DFT results

Calculations on TlSmW2O8 (C2/c) with r2SCAN yield a single-crystal elastic constant C46 of -13.7 GPa.

With r2SCAN, we obtain for Sr4Cu3Au (Pmm2) a single-crystal elastic constant C11 of 60.7 GPa, a single-crystal elastic constant C12 of 23.9 GPa, a single-crystal elastic constant C13 of 23.1 GPa, a single-crystal elastic constant C22 of 52.7 GPa, a single-crystal elastic constant C23 of 23.8 GPa and a single-crystal elastic constant C33 of 39.9 GPa.

With r²SCAN+U, we obtain for ZnFe2V3O11 (P-1) a single-crystal elastic constant C11 of 217 GPa, a single-crystal elastic constant C12 of 92.1 GPa, a single-crystal elastic constant C13 of 86.4 GPa, a single-crystal elastic constant C22 of 202 GPa, a single-crystal elastic constant C23 of 46.3 GPa and a single-crystal elastic constant C33 of 120 GPa.

With r2SCAN, we obtain for magnesium tetraborate (Cmcm) a single-crystal elastic constant C11 of 454 GPa, a single-crystal elastic constant C12 of 150 GPa, a single-crystal elastic constant C13 of 114 GPa, a single-crystal elastic constant C22 of 353 GPa, a single-crystal elastic constant C23 of 114 GPa and a single-crystal elastic constant C33 of 439 GPa.

With r2SCAN, we obtain for SrMg3Rh2 (P6/mmm) a single-crystal elastic constant C11 of 106 GPa, a single-crystal elastic constant C12 of 44.4 GPa, a single-crystal elastic constant C13 of 46.7 GPa, a single-crystal elastic constant C33 of 102 GPa and a single-crystal elastic constant C44 of 32.1 GPa.

Calculations on BiRh3O6 (Cmmm) with r2SCAN yield a single-crystal elastic constant C11 of 396 GPa, a single-crystal elastic constant C12 of 167 GPa, a single-crystal elastic constant C13 of 124 GPa, a single-crystal elastic constant C22 of 367 GPa, a single-crystal elastic constant C23 of 158 GPa and a single-crystal elastic constant C33 of 293 GPa.

With r²SCAN+rVV10, we obtain for Cd3ZnTe4 (I-42m) a single-crystal elastic constant C11 of 57.7 GPa, a single-crystal elastic constant C12 of 38.5 GPa, a single-crystal elastic constant C13 of 38.5 GPa, a single-crystal elastic constant C33 of 57.4 GPa, a single-crystal elastic constant C44 of 22.0 GPa and a single-crystal elastic constant C66 of 22.3 GPa.

With r2SCAN, we obtain for Mn3NiP2 (Pmc21) a single-crystal elastic constant C11 of 170 GPa, a single-crystal elastic constant C12 of 61.9 GPa, a single-crystal elastic constant C13 of 46.8 GPa, a single-crystal elastic constant C22 of 220 GPa, a single-crystal elastic constant C23 of 50.6 GPa and a single-crystal elastic constant C33 of 184 GPa.

Calculations on Sr2La2MgTi3O12 (P1) with r2SCAN yield a single-crystal elastic constant C45 of 0.1 GPa, a single-crystal elastic constant C46 of 3.2 GPa and a single-crystal elastic constant C56 of -1.2 GPa.

With r²SCAN+rVV10, we obtain for Ag2TeSeS2 (Cc) a single-crystal elastic constant C11 of 51.6 GPa, a single-crystal elastic constant C12 of 30.8 GPa, a single-crystal elastic constant C13 of 14.8 GPa, a single-crystal elastic constant C22 of 69.5 GPa, a single-crystal elastic constant C23 of 22.6 GPa and a single-crystal elastic constant C33 of 33.1 GPa.

With r2SCAN, we obtain for LaPtAl5 (P4/mmm) a single-crystal elastic constant C11 of 195 GPa, a single-crystal elastic constant C12 of 38.9 GPa, a single-crystal elastic constant C13 of 39.1 GPa, a single-crystal elastic constant C33 of 201 GPa, a single-crystal elastic constant C44 of 53.4 GPa and a single-crystal elastic constant C66 of 51.3 GPa.

With r2SCAN, we obtain for Sc2AlSi2 (Immm) a single-crystal elastic constant C44 of 72.1 GPa, a single-crystal elastic constant C55 of 93.7 GPa and a single-crystal elastic constant C66 of 70.6 GPa.